Simulation summary

r²SCAN predicts that the (110) surface of Y3GaS6 (Cmc21) (ending in S over Y, from the bulk band edges) has an ionization potential (IP) of 5.97 eV.

r²SCAN predicts that the (110) surface of double perovskite Ba2MgWO6 (Fm-3m) (ending in 2 O over Ba2MgWO2) has a filled surface-state level above Ev of 0.45 eV and a mean of the two principal surface stresses (tension positive) of 0.3 N/m.

HSE gives KTb2CuS4(001) surface (Cmcm) (outermost layer S, subsurface Tb, from the bulk band edges) (remark: 4f levels left out) an ionization potential (IP) of 5.70 eV.

HSE gives CsBeAsO4(010) surface (Pna21) (outermost layer O, subsurface Cs, O and Be, from the bulk band edges) an ionization potential (IP) of 6.77 eV.

HSE predicts that the S_Si–B_Si center in diamond cubic Si has a pairing energy for B_Si′ + S_Si•• → (B_Si–S_Si)• (energy cost of separating the pair) of 0.70 eV and a pairing energy for B_Si′ + S_Si• → (B_Si–S_Si)× (energy cost of separating the pair) of 0.39 eV.

r²SCAN gives ScTi2N3 (Immm) an atomic volume of 10.0 Å3/atom.

r²SCAN+rVV10 gives Sr6Bi2PN(10-1) surface (P21/c) (outermost layer Sr, subsurface Sr and Sr) a surface formation energy of 0.67 J m-2.

HSE predicts that the Be_i defect in ordered BeTe0.75Se0.25 (P-4m2) (remark: further charges may be stable) has a (2+/+) thermodynamic transition level above the valence band edge of 1.37 eV, a (2+/+) thermodynamic transition level below the conduction band edge of 1.26 eV, a (+/0) thermodynamic transition level above the valence band edge of 1.82 eV and a (+/0) thermodynamic transition level below the conduction band edge of 0.80 eV.

r²SCAN gives a random solid solution of MnPt1−xRhx (x = 0.75) (Pm-3m) a mean nearest-neighbor Mn–Pt bond distance of 2.66 Å and a mean nearest-neighbor Mn–Rh bond distance of 2.64 Å.

r²SCAN predicts that As_i migration in diamond-cubic C (Fd-3m) (1+ charge state, unpaired electrons: 2) (remark: If the spin changes on the way, to 0 unpaired electrons, the barrier in r2SCAN could be as low as 7.98 eV; If the spin changes on the way, to 0 unpaired electrons, the barrier in HSE06 could be as low as 7.86 eV) has an energy barrier for three-dimensional migration of 8.35 eV.

r²SCAN+rVV10 predicts that monoclinic GeP(20-1) surface (outermost layer P, subsurface 2 P, from the bulk band edges) has an E_vac − E_CBM of 4.24 eV.

r²SCAN+rVV10 predicts that the (100) surface of Tl6SCl4 (P4/mnc) (ending in half a plane of Tl2S over Tl) has a surface formation energy of 0.32 J m-2.

r²SCAN+rVV10 with HSE06 band edges predicts that Ni on Li's site in LiAlTe2 (I-42d) (in the growth that favours it most) (remark: further charges may be stable) has a formation energy in the +2 charge state with the Fermi level at the valence band maximum of 0.34 eV, a formation energy in the +1 charge state with the Fermi level at the valence band maximum of -0.02 eV, a formation energy in the 0 charge state with the Fermi level at the valence band maximum of 0.89 eV and a formation energy in the -1 charge state with the Fermi level at the valence band maximum of 3.20 eV.

r²SCAN+rVV10 gives the (10-1) surface of C5H10CuO6 (P21) (ending in H (out of H3O4) over H2O4 (out of H3O4) and H) an outward displacement of the outermost H atoms relative to the slab centre of -0.13 Å.

r²SCAN gives Ba8IrPt2Au(010) surface (Cmmm) (outermost layer Ba, subsurface Ba and Ba4IrPt2Au) a mean of the two principal surface stresses (tension positive) of 0.4 N/m.

r²SCAN+rVV10 gives AgSb2F12(001) surface (P-1) (outermost layer F, subsurface F and SbF) (remark: The electron affinity lies outside the usual range, so it may be wrong) an outward displacement of the outermost F atoms relative to the slab centre of 0.01 Å.